Computed values

According to rev-vdW-DF2, a (010)-oriented surface of monoclinic Ti2WCu4Al (space group No. 11) (8.3 Å film) has a workfunction of 4.09 eV.
According to hybrid DFT (HSE06), rutile tin(IV) oxide has a computed bandgap energy of 2.90 eV. In experiments on it, the band gap is 3.7 eV (rutile, 0 K).
At the DFT-LDA level, the (0001) surface of UPt3 (space group P63/mmc) (9.9 Å film) shows a net magnetization of 0.33 μB/atom.
According to DFT (r2SCAN), the (100) surface of Al5P2Sb3 (space group Imm2) (6.2 Å film) has an EA of 4.92 eV.
According to DFT (PBEsol), triclinic Pb6SSe4Te (space group No. 1) has a computed widest DOS gap near the Fermi level EF of 0.215 eV and a computed energy gap between occupied and unoccupied states of 0.215 eV.
At the DFT (PBEsol) level, neutral V(Ag) in cubic BaSrPdAg (space group No. 216) (32-atom cell, from the pure elements) shows an E_f of 0.31 eV.
At the r2SCAN+SOC level, a (0001)-oriented surface of trigonal Pt2ZnGe2 (space group No. 164) (10.3 Å film) (remark: doubtful) shows a workfunction of 4.75 eV.
At the GAM level, a (100)-oriented surface of tetragonal Ga2Al3As3Sb2 (space group No. 119) (4.2 Å film) shows a computed smallest valence-to-conduction band gap at the same k-point of 1.177 eV.
According to DFT (r2SCAN), Sn(Al) in hexagonal LuIrAl (space group No. 189) (16.7% Sn) has a length of lattice vector a of 6.911 Å, a length of lattice vector c of 4.042 Å, an average nearest-neighbor distance at the 12-coordinate dopant site of 3.005 Å and a volumetric strain based on volume per atom of 2.094 %.
At the MACE-MPA-0 (machine-learned potential) level, a (100)-oriented surface of tetragonal MgLa2SiO6 (space group No. 87) (10.7 Å film) shows a γ_surf of 0.99 J m-2.
At the PET-OMAD-S (machine-learned potential) level, tetragonal Mg4ZnSn3 (space group No. 123) (remark: without LO-TO splitting) shows an ω_max(Γ) of 199 cm⁻¹.
At the DFT (r2SCAN) level, orthorhombic dibarium stannate (space group No. 40) shows a heat of formation of -2.48 eV per atom.
At the hybrid DFT (HSE06) level, orthorhombic Ag2Au6Sn (space group No. 44) shows a V/N of 18.1 Å3/atom.
At the DFT (r2SCAN) level, Ti4C3O (space group R-3m) shows a heat of formation of -1.53 eV per atom.
According to PBEsol+D3(BJ), a 2D sheet of γ′-gallium monoselenide (space group No. 166) (2 layers) has an ionization energy of 5.34 eV. In experiments on GaSe (phase not stated), the ionisation energy is 5.4 eV.
According to DFT (r2SCAN), Hg(Ga) (next to 4 As) in tetragonal Ga3Al3P4As2 (space group No. 115) (1 in 12) (remark: doubtful) has a total spin magnetic moment of the cell of 0.333 μB and a largest single-site spin moment (m_max) of 0.042 μB.